With r2SCAN and r2SCAN+rVV10, we obtain for Mg(H2PO4)2·2H2O in P2_1/c a largest ω_LO among the polar modes of 3430 1/cm. With r2SCAN, we obtain for La4O4SeS2 in Amm2 (remark: signs depend on the cell's orientation) an electronic term of the EO tensor element r13 of 0.83 pm/V, an electronic term of the EO tensor element r33 of 0.53 pm/V, an electronic term of the EO tensor element r51 of 1.22 pm/V, an electronic term of the EO tensor element r23 of -0.05 pm/V and an electronic term of the EO tensor element r42 of -0.06 pm/V.